Calculations on VNbO4 (P-4m2) with WC (remark: doubtful: it includes the strain energy of another functional's geometry) yield a formation energy of -2.5 eV per atom.